crystal	case	theory	contribution of the assigned motion to the band [%]
hydroxylated (-111)-oriented monoclinic HfO2 surface with 2.3 × 10¹⁴ terminal and 2.3 × 10¹⁴ bridging OH per cm²	band of the torsion of OH bonded to Hf (mixed with the Hf-O stretch of OH bonded to Hf; one mode per cell) at the reacting site before the step OH* + MeSO3H → O3SMe* + H2O, cell area 1.3 nm²	r²SCAN+rVV10	62